Q: What does r2SCAN+rVV10 give for the band of the O-H stretch of OH bonded to Si (one mode per cell) at the reacting site after the step O-MoOCl3* + H2S → O-MoOCl2(SH)* + HCl (earlier: MoOCl4 binds at O-H and loses Cl as HCl) on hydroxylated α-cristobalite SiO₂(101) (single silanols, 4.9 OH/nm²) (1.6 nm² cell) (remark: the product may have lower forms)?
A: The average bond length for the stretching mode is 0.962 Å and the k∥ (Cartesian, interatomic, along the bond) is 49.5 eV/Å².